DFT results

We ran DFT-r2SCAN on a neutral silicon antisite on the germanium site (next to 1 Ge and 3 Si) in ordered Sn0.3Ge0.3Si0.4 [Cm, monoclinic] (30-atom supercell, referenced to the pure elements) (remark: doubtful: it includes the strain energy of another functional's geometry) and found that its E_f is 0.09 eV.
We ran MACE-MPA-0 (machine-learned potential) on a neutral carbon antisite on the phosphorus site in Nb3CP2 [R32, rhombohedral] (24-atom supercell, referenced to the pure elements) and found that its E_f is 1.80 eV.
When a neutral vacancy on the nitrogen sublattice (next to 1 Ge) in MgGeN2 [P3m1, trigonal] (36-atom supercell, referenced to the pure elements) is calculated with r²SCAN+D3(BJ) (remark: doubtful: it includes the strain energy of another functional's geometry), the E_f is 2.31 eV.
When a neutral carbon antisite on the nitrogen site in ZrNbCN [R3m, rhombohedral] (28-atom supercell, referenced to the pure elements) is calculated with DFT-PBEsol, the E_f is 1.62 eV.
We ran PET-MAD-S 1.6 (machine-learned potential) on a neutral platinum antisite on the tin site in Sn2PtS4Se2 [P-3m1, trigonal] (36-atom supercell, referenced to the pure elements) (remark: doubtful: it includes the strain energy of another functional's geometry) and found that its E_f is -0.17 eV.
We ran DFT-PBE on a neutral scandium antisite on the yttrium site in YScIn2N4 [R-3m, rhombohedral] (32-atom supercell, referenced to the pure elements) and found that its E_f is -0.23 eV.
We ran DFT-PBEsol on neutral lithium in an interstitial position in wurtzite ZnS [P63mc, hexagonal] (in the zinc-rich limit, using a cell of 36 atoms) and found that its E_f is 1.11 eV.
When the neutral indium self-interstitial in In2AlN3 [Cmc21, orthorhombic] (24-atom supercell, referenced to the pure elements) is calculated with DFT-PBEsol, the E_f is 7.79 eV.
When a neutral vacancy on the nitrogen sublattice (next to 1 In and 5 Sc) in Sc2InN3 [I4/mmm, tetragonal] (30-atom supercell, referenced to the pure elements) is calculated with DFT (LDA) (remark: doubtful: it includes the strain energy of another functional's geometry), the E_f is 3.45 eV.
We ran DFT-r2SCAN on a neutral Si-on-P antisite in chalcopyrite MgSiP2 [I-42d] (32-atom cell, from the pure elements) (remark: doubtful: it includes the strain energy of another functional's geometry) and found that its E_f is 2.28 eV.
We ran DFT-PBEsol on neutral lithium in an interstitial position in Ti3AlN4 [P3m1, trigonal] (32-atom supercell, referenced to the pure elements) and found that its E_f is 1.18 eV.
We ran DFT (LDA) on a neutral vacancy on the nickel sublattice (next to 3 Al, 1 Sb and 4 Ti) in Ti2Ni2AlSb [R3m, rhombohedral] (24-atom supercell, referenced to the pure elements) (remark: doubtful: it includes the strain energy of another functional's geometry) and found that its E_f is 2.96 eV.
When a neutral vacancy on the oxygen sublattice in normal spinel Zn2SnO4 (28-atom supercell, referenced to the pure elements) is calculated with DFT-PBEsol, the E_f is 2.65 eV.
When a neutral vacancy on the oxygen sublattice (4-fold site) in InScO3 [P63/mmc, hexagonal] (30-atom supercell, referenced to the pure elements) is calculated with SevenNet-l3i5+D3(BJ) (machine-learned potential), the E_f is 4.92 eV.
When a neutral vacancy on the oxygen sublattice (next to 2 Ge and 1 Ti) in ordered Hf0.5Ti0.5GeO4 [Immm, orthorhombic] (36-atom supercell, referenced to the pure elements) is calculated with SevenNet-l3i5 (machine-learned potential), the E_f is 3.91 eV.
We ran DFT-PBE on a neutral K vacancy (next to 3 Br and 3 Cl) in K3Cl2Br [P-6m2] (24-atom cell, from the pure elements) and found that its E_f is 4.62 eV.
When a neutral vacancy on the titanium sublattice (next to 8 Al, 2 Ta and 2 Ti) in TiTaAl2 [C2/m, monoclinic] (36-atom supercell, referenced to the pure elements) is calculated with AM05 (remark: doubtful: it includes the strain energy of another functional's geometry), the E_f is 2.46 eV.
When a neutral sulfur antisite on the selenium site in ordered Mg0.5Cd0.5S0.5Se0.5 [P3m1, trigonal] (36-atom supercell, referenced to the pure elements) is calculated with DFT-PBE, the E_f is -0.19 eV.
When a neutral vacancy on the carbon sublattice in Ti4HgPbC2 [P-6m2, hexagonal] (32-atom supercell, referenced to the pure elements) is calculated with optB88-vdW (remark: doubtful: it includes the strain energy of another functional's geometry), the E_f is 3.44 eV.
We ran DFT-PBEsol on the neutral arsenic self-interstitial in ordered In0.5Ga0.5As [P3m1, trigonal] (36-atom supercell, referenced to the pure elements) and found that its E_f is 2.10 eV.
When a neutral P-on-N antisite (site 2 of 3) in Ga2Al2N3P [P3m1] (32-atom cell, from the pure elements) is calculated with DFT-PBEsol, the E_f is 2.46 eV.
As measured, Pt (fcc, Fm-3m) has a vacancy formation energy of 1.31 eV (quenching). We ran DFT (LDA) on a neutral Pt vacancy in Pt [R-3m] (under +2.4% of biaxial strain in the (111) plane, 27-atom cell, from the pure elements) (remark: doubtful) and found that its E_f is 1.13 eV.
We ran MACE-MPA-0 (machine-learned potential) on a neutral platinum antisite on the zirconium site in ordered Zr0.5Ti0.5PtSn [R3m, rhombohedral] (24-atom supercell, referenced to the pure elements) and found that its E_f is 2.83 eV.
When a neutral vacancy on the arsenic sublattice (site 2 of 2) in NbMoAs2 [P-3m1, trigonal] (32-atom supercell, referenced to the pure elements) is calculated with PET-MAD-S 1.6 (machine-learned potential), the E_f is 3.43 eV.